Simulation summary

When ScGaO3 [R-3] is calculated with SevenNet-0 (machine-learned potential) (remark: without LO-TO splitting), the highest zone-center phonon frequency is 635 cm-1.

When PbZnPAs [I212121] is calculated with PET-OMAD-S (machine-learned potential), the shear modulus (Hill average) is 21.59 GPa, the Young's modulus (Hill average) is 57.48 GPa, the Poisson's ratio (Hill average) is 0.331, the longitudinal speed of sound in a polycrystal is 3.677 km/s, the transverse speed of sound in a polycrystal is 1.847 km/s and the elastic Debye temperature is 211.4 K.

We ran PET-MAD-S 1.6 (machine-learned potential) on ordered Zr0.5Ti0.5N [P-6m2] (+1.5% (0001) biaxial strain) (remark: without LO-TO splitting) and found that its highest zone-center phonon frequency is 663 cm-1.

We ran PET-MAD-S 1.6 (machine-learned potential) on Sn2GeSiO8 [P2/m] (+1.5% biaxial strain in the (001) plane) and found that its energy relative to the unstrained cell is 5.195 meV/atom and its mean in-plane stress, positive in tension is 5.353 GPa.

When Au2AgIn [Pmm2] is calculated with GGA-PBEsol, the formation energy is -0.1 eV/atom.

We ran r²SCAN on Ag2Li3F5 [Immm] (+0.8% (001) biaxial strain) and found that its hole mass (harmonic mean over directions) is 2.441 m_e.

When CdCl2-type NiCl2 is calculated with HSEsol, the net magnetic moment is 0.7 μB/atom.

When corundum-type Cr2O3 (+0.5% (11-20) biaxial strain) is calculated with GGA-PBE, the largest spin moment on one atom is 2.818 μB. In the lab, unstrained Cr2O3 (R-3c) shows an ordered moment of 2.8 μB (for Cr, 4.2 K).

We ran GGA-PBEsol on Zn3Cd2MgO6 [Cm] (uniaxially strained by -3% along [001]) and found that its volume is 13 Å³/atom.

We ran GGA-PBEsol on RhNaO2 [R-3m] and found that its density is 4.936 g/cm³, its mean distance to the nearest neighbour is 2.070 Å, its lattice constant a is 3.169 Å, its lattice constant c is 18.33 Å and its mean distance from the Na site to its 2 nearest neighbours is 2.123 Å.

We ran GGA-PBEsol on TiNbN2 [P4/mmm] and found that its density is 7.042 g/cm³, its mean distance to the nearest neighbour is 2.150 Å, its lattice constant a is 3.040 Å, its lattice constant c is 4.306 Å and its mean distance from the Ti site to its 6 nearest neighbours is 2.151 Å.

When ZrSi3O8 [P3] (uniaxially strained by -0.8% along [0001]) is calculated with GGA-PBE, the energy relative to the unstrained cell is 0.587 meV/atom and the uniaxial stress, positive in tension is -1.045 GPa.

When Ta2O5 [Pmmn] (-2% (100) biaxial strain) is calculated with GGA-PBE, the longest distance from O to its first shell of neighbours is 2.188 Å and the strain normal to the (100) plane is 1.460 %.

We ran GGA-PBEsol on MnGa2GeO6 [P-6m2] and found that its lattice constant a is 3.209 Å, its lattice constant c is 12.11 Å, its density is 5.580 g/cm³ and its mean distance to the nearest neighbour is 1.927 Å.

When Sr2KAsI2 [P-6m2] (cell parameters taken from RbSr2AsI2) is calculated with PET-OMAD-S (machine-learned potential) (remark: without LO-TO splitting), the highest zone-center phonon frequency is 192 cm-1.

We ran optB88-vdW on Ni2Pd3RhFe2 [Pmmm] and found that its net magnetic moment is 1.1 μB/atom.

When ordered In0.25Ga0.25Al0.5P0.75As0.25 [Amm2] (Amm2 atomic arrangement with 50% mixed pairs) is calculated with r²SCAN (remark: doubtful: it includes the strain energy of another functional's geometry), the formation energy is -0.5 eV/atom.

When Sr2TiCoO6 [P4/mmm] (+1.5% uniaxial strain along [001]) is calculated with GGA-PBEsol, the mean transverse strain is -0.383 %.

We ran HSE06@PBE on M'-type TaLuO4 (+3% (001) biaxial strain) and found that its calculated band gap is 6.1 eV.

We ran mBJ on cubic ZrBaO3 (uniaxially strained by +0.75% along [001]) and found that its mean electron effective mass is 0.60 m_e.

When SnPbSTe [R3m] (-1.2% (0001) biaxial strain) is calculated with GGA-PBEsol, the lattice constant a is 4.259 Å, the lattice constant c is 21.32 Å, the density is 7.225 g/cm³, the mean distance to the nearest neighbour is 2.963 Å, the shortest distance from Pb to its first shell of neighbours is 2.971 Å and the longest distance from Pb to its first shell of neighbours is 3.181 Å.

We ran GGA-PBE on Au and found that its elastic constant C44 is 40.60 GPa, its Poisson's ratio (Hill average) is 0.433, its longitudinal speed of sound in a polycrystal is 3.041 km/s, its transverse speed of sound in a polycrystal is 1.042 km/s and its elastic Debye temperature is 134.2 K. Measurements on it find a C44 of 42.4 GPa (fcc, single crystal, 300 K), a Poisson's ratio of 0.42 (fcc), a longitudinal speed of sound of 3240 m/s (293 K, hard-drawn), a transverse speed of sound of 1.2 km/s (293 K, hard-drawn) and a Debye temperature of 170 K (fcc, 298 K).

When ordered Hf1.5Zr1.5Al3C5 [P3m1] (pressure: 10 GPa) is calculated with rSCAN, the density of states within about 0.4 eV of the Fermi level is 0.079 states/eV per atom.

We ran rVV10 on WTaO4 [P-6m2] and found that its density is 9.762 g/cm³, its mean distance to the nearest neighbour is 2.082 Å, its lattice constant a is 2.929 Å, its lattice constant c is 9.819 Å and its mean distance from the O site to its 3 nearest neighbours is 2.082 Å.